- Bi₅SbSe₃Te₆ (space group Cm, No. 8): r2SCAN+D3(BJ) calculated lowest direct band-gap energy E_dir 0.528 eV
- half-Heusler TiPtGe: r2SCAN atomic volume 17.5 Å³/atom